First-principles data

Compound & Symmetry & Method & abs. cross section per particle volume (small sphere in water, 400–700 nm) [μm²/μm³] & abs. cross section per particle volume (small sphere in water, 700–1350 nm) [μm²/μm³] \\
\hline
Pd-Bi compound Pd₂Bi & I4/mmm, no. 139 & r²SCAN & 16 & 6.1 \\
Ca₃Ag₃P (calcium silver phosphide) & Cmcm, no. 63 & r²SCAN & 33 & 5.5 \\
Cu₃GeSc₃Si₂ & P-62m, no. 189 & r²SCAN & 13 & 4.3 \\
Ag7Ga3 & C2/m & r²SCAN & 16 & 2.0 \\